Formula, Space group, System, Functional, Remark, Surface energy [J/m2]
InGa2Sb3, Cmc21, "(110) surface, 13.0 Å film", r2SCAN+rVV10, -, 0.55
CaSb (101̄0), "P6₃/mmc, hexagonal", 12.3 Å film, revTPSS, doubtful: it includes the strain energy of another functional's geometry, 0.46